{"formula": "bare (100) face of TiN", "case": "adsorbed atomic Br, 0.86 nm⁻² coverage", "xc": "r2SCAN on r2SCAN+rVV10 geometries", "adsorbate-modified work function [eV]": 3.76}
{"formula": "Ir(111), with a quarter layer of O in fcc hollows (2×2)", "case": "intact adsorbed SiH3Cl, coverage 0.98 per nm²", "xc": "r2SCAN on r2SCAN+rVV10 geometries", "remark": "at best metastable, as a reacted form is lower", "adsorbate-modified work function [eV]": 4.95}
{"formula": "clean Ti(0001) surface", "case": "adsorbed product of the step SiH4 → SiH3* + H*, 0.84 nm⁻² coverage", "xc": "r2SCAN on r2SCAN+rVV10 geometries", "remark": "the product may have lower forms", "adsorbate-modified work function [eV]": 4.52}
{"formula": "pristine C54 TiSi2(001)", "case": "intact adsorbed PCl3, 0.64 nm⁻² coverage", "xc": "r2SCAN on r2SCAN+rVV10 geometries", "remark": "the thin slab distorts; the surface is metastable, as it has a lower form; at best metastable, as a reacted form is lower", "adsorbate-modified work function [eV]": 4.13}
{"formula": "NiSi(010) (clean surface, Pnma indexing, b = shortest axis)", "case": "intact adsorbed Hf(NMe2)4, 0.44 nm⁻² coverage", "xc": "r2SCAN on r2SCAN+rVV10 geometries", "remark": "the thin slab distorts; the surface is metastable, as it has a lower form; partly dissociated, with a bond stretched by over 18%", "adsorbate-modified work function [eV]": 3.81}
{"formula": "Ru(0001), with a full layer of H in fcc hollows", "case": "intact adsorbed AlMe2(OiPr), coverage 0.99 per nm²", "xc": "r2SCAN on r2SCAN+rVV10 geometries", "remark": "at best metastable, as a reacted form is lower", "adsorbate-modified work function [eV]": 4.94}
{"formula": "bare Cu(111)", "case": "intact adsorbed SnF4, coverage 1.14 per nm²", "xc": "r2SCAN on r2SCAN+rVV10 geometries", "remark": "partly dissociated, with a bond stretched by over 18%", "adsorbate-modified work function [eV]": 4.67}
{"formula": "clean Al(111) surface", "case": "adsorbed product of the step SiH3(NiPr2) → SiH3* + NiPr2*, 0.91 nm⁻² coverage", "xc": "r2SCAN on r2SCAN+rVV10 geometries", "remark": "the product may have lower forms", "adsorbate-modified work function [eV]": 4.04}
{"formula": "clean Pt(111) surface", "case": "reacted H2O2 (split into 2 × OH (on Pt)), 0.94 nm⁻² coverage", "xc": "r2SCAN on r2SCAN+rVV10 geometries", "remark": "other products may be lower", "adsorbate-modified work function [eV]": 5.71}
{"formula": "clean Ta(110) surface", "case": "adsorbed product of the step BCl3 → BCl2* + Cl*, 0.81 nm⁻² coverage", "xc": "r2SCAN on r2SCAN+rVV10 geometries", "remark": "the product may have lower forms", "adsorbate-modified work function [eV]": 4.75}
{"formula": "clean (100) facet of the cubic polymorph of TaN (distorted structure)", "case": "intact adsorbed CF3COOH, 0.65 nm⁻² coverage", "xc": "r2SCAN on r2SCAN+rVV10 geometries", "remark": "the thin slab distorts; the surface is metastable, as it has a lower form", "adsorbate-modified work function [eV]": 3.81}
{"formula": "clean W(110) surface", "case": "adsorbed product of the step SiCl4 → SiCl3* + Cl*, 0.88 nm⁻² coverage", "xc": "r2SCAN on r2SCAN+rVV10 geometries", "remark": "the product may have lower forms", "adsorbate-modified work function [eV]": 4.87}